{"formula": "w-BN", "sg": "P63mc", "xc": "DFT (PBE)", "total (electronic + ionic) dielectric constant": 6.8, "measured": "BN (phase not stated): static permittivity 7.1"}
{"formula": "gamma-Si3N4", "sg": "Fd-3m", "xc": "r2SCAN meta-GGA", "total (electronic + ionic) dielectric constant": 12.0, "measured": "Si3N4 (phase not stated): static permittivity 7 (298 K)"}
{"formula": "Ga5AlN6", "sg": "P3m1", "xc": "r2SCAN meta-GGA", "total (electronic + ionic) dielectric constant": 9.6}
{"formula": "NaCu3O2", "sg": "R-3m", "case": "at 5 GPa", "xc": "DFT (PBEsol)", "total (electronic + ionic) dielectric constant": 9.5}
{"formula": "CsGaF4", "sg": "I-4m2", "xc": "DFT (PBE)", "total (electronic + ionic) dielectric constant": 6.5}
{"formula": "α-cesium chloride", "xc": "DFT (PBEsol)", "total (electronic + ionic) dielectric constant": 8.3, "measured": "static permittivity 7.2 (table mostly at 300 K)"}
{"formula": "ScInGa2O6", "sg": "P-3m1", "case": "-2% biaxial strain in the (10-10) plane", "xc": "DFT (PBEsol)", "total (electronic + ionic) dielectric constant": 18.0}
{"formula": "indium(III) fluoride", "sg": "R-3c", "xc": "DFT (PBEsol)", "total (electronic + ionic) dielectric constant": 6.3}